Computed values

Crystal; Space group; Case; Functional; Lattice constant c [Å]; Density [g/cm³]; Mean distance to the nearest neighbour [Å]; Shortest distance from As to its first shell of neighbours [Å]; Longest distance from As to its first shell of neighbours [Å]; Strain normal to the (10-10) plane [%]
Ga₂Al₅P₄As₃; R3m; (101̄0) in-plane biaxial strain of +0.5%; HSE06 hybrid DFT; 67.71; 3.422; 2.395; 2.427; 2.465; -0.306